Calculated properties

a-InGaZnO₄ cooled at a rate of 270 × 10¹² K/s, O atom (bonded to 2 In and 1 Ga; 2.64 Å from the defect) at an O vacancy (charge 0; the missing O was bonded to 2 In, 1 Ga and 1 Zn; nearest metals Ga at 1.6 Å, In at 1.9 Å, Zn at 2.0 Å, In at 2.3 Å and In at 3.6 Å) by LAK on r²SCAN geometries (remark: such values missed their lab check; a learned potential made the glass) -> ¹⁷O quadrupolar coupling constant C_Q 5.86 MHz